Simulation summary

Task: estimate the PBEsol+DMFT result for the CoFeMnV(110) surface (F-43m, cubic) (film thickness 4.0 Å).
Answer: largest persistent d-electron local moment in the paramagnet 3.491 Bohr magnetons and largest unscreened (instantaneous) d-shell local moment 3.659 Bohr magnetons

Q: What does r²SCAN+SOC give for W substituting for Mo (14-fold site) in Mo4Cr3 (Cmmm) (1 in 16) (remark: doubtful: it includes the strain energy of another functional's geometry)?
A: The substitution energy is 0.03 eV.

Q: What does HSE06 give for Cl replacing I in ordered Mg0.5Hg0.5I (P63/mmc, hexagonal) (6.25% Cl-doped) (remark: doubtful: the cells may differ in a second way, such as a distortion that only some of them made, so their differences needn't come from the stated change)?
A: The calculated largest spacing between adjacent energy levels near the Fermi level is 3.463 eV and the calculated electronic gap between occupied and empty levels is 3.463 eV.

Q: What does HSE03 give for NbCoGe2 (P4/nmm, tetragonal)?
A: The calculated electronic band gap is 0.00 eV.